First-principles data

When the (001) facet of orthorhombic ReW₂ (Fmmm, No. 69) (film 13.3 angstroms in thickness) is calculated with DFT-PBE, the electron work function is 5.04 eV. We ran DFT-PBEsol on the (001) facet of orthorhombic W₂Al (Fmmm, No. 69) (film 19.6 angstroms in thickness) and found that its electron work function is 5.65 eV. We ran DFT-PBEsol on the (100) facet of orthorhombic iron orthoniobate (Cmmm, No. 65) (film 6.5 angstroms in thickness) (remark: not the ground state) and found that its electron work function is 5.93 eV. When the (010) facet of orthorhombic copper germanium selenide (film 5.9 angstroms in thickness) is calculated with DFT-PBEsol, the electron work function is 4.58 eV.